When RbAgBi₂O₄ (C2/m) is calculated with optB86b-vdW, the volume is 20.4 Å³ per atom.